Q: What does r2SCAN meta-GGA give for an O atom (bonded to 2 In and 1 Ga; 3.58 Å from the defect) at an O vacancy (charge +2; the missing O was bonded to 2 In and 1 Zn; nearest metals In at 1.9 Å, In at 2.3 Å, Zn at 2.4 Å, Ga at 3.4 Å and Ga at 3.5 Å) in amorphous InGaZnO4 (remark: such values missed their lab check; a learned potential made the glass; includes a lasting rearrangement of the glass)?
A: The quadrupole coupling C_Q of ¹⁷O is 5.15 MHz and the field-gradient asymmetry η is 0.41.